Simulation summary

When the (100) surface of Ba2UCuO6 in I4/m (8.5 Å film) is calculated with PBEsol, the magnetic moment per atom is 0.10 μ_B/atom.
We ran r²SCAN on the (001) surface of NiSiO3 in C2/c (9.7 Å film) (remark: doubtful: the cells may differ in a second way, such as a distortion that only some of them made, so their differences needn't come from the stated change) and found that its electron affinity χ is 5.18 eV.
When Se_P (next to 3 Ga and 1 In) in ordered In0.25Ga0.75P0.5As0.5 in R3m (site fraction 1/8) is calculated with HSE06, the calculated largest E_g near the Fermi energy is 0.694 eV and the calculated energy gap between occupied and unoccupied states is 0.000 eV.
We ran SOGGA on ordered Sn0.6Si0.2Ge0.2 in Imma and found that its cell volume per atom is 28.6 Å3/atom.
We ran r2SCAN+D4 on a (110) slab of barium hexafluorosilicate (BaSiF6) in Fm-3m (12.1 Å slab) and found that its surface energy is 0.55 J/m^2.
We ran r²SCAN on Ba_Sr (5-fold site) in O7Sn2Sr3 in Cmcm (site fraction 1/12) and found that its unit cell dimension a is 20.59 Å, its b is 5.807 Å, its unit cell dimension c is 5.740 Å, its mean dopant-site bond length (CN = 5) is 2.741 Å and its relative change in volume per atom is 0.719 %.
We ran HSEsol on an isolated sheet of BrFSn in P21/m (1 ML) and found that its calculated smallest direct gap is 3.818 eV.
When AuCuF6 in R-3 is calculated with r²SCAN (remark: doubtful: two programs disagree under PBEsol), the unit cell dimension c is 13.77 Å.
We ran HISS+SOC on LaPSc(100) in I4/mmm (6.3 Å slab) and found that its calculated electronic band gap is 0.00 eV.
When Pb_Ge in CaGePtSi2 in I4mm (site fraction 1/9) is calculated with PBEsol, the substitution energy E_sub is 1.32 eV.
We ran r²SCAN on the (100) surface of CaFeNiSi2 in I-4m2 (11.6 Å film) (remark: doubtful) and found that its magnetic moment per atom is 0.20 μ_B/atom.
We ran TPSS on a (110) slab of magnesium tin nitride (MgSnN2) in I-42d (8.5 Å slab) (remark: doubtful: it includes the strain energy of another functional's geometry) and found that its surface energy is 1.68 J/m^2.
We ran PBEsol on neutral V_Mg (site 3 of 5) in ordered Mg7In0.5Ga0.5 in P4/mmm (calculated in a cell of 64 atoms) (remark: doubtful) and found that its DOS near E_F (about ±0.4 eV) is 0.389 states/eV per atom.
When Cu6Ni5Rh in P2/m is calculated with PBEsol, the magnetic moment per atom is 0.09 μ_B/atom.
We ran r²SCAN on As_P (site 3 of 3) in In7NP6 in Cm (site fraction 1/12) and found that its unit cell dimension a is 7.063 Å, its b is 28.79 Å, its unit cell dimension c is 4.091 Å, its mean dopant-site bond length (CN = 4) is 2.619 Å and its relative change in volume per atom is 0.717 %.
When GaGeNb4(101) in P4/mcc (8.0 Å slab) is calculated with optB88-vdW (remark: doubtful: it includes the strain energy of another functional's geometry), the surface energy is 2.13 J/m^2.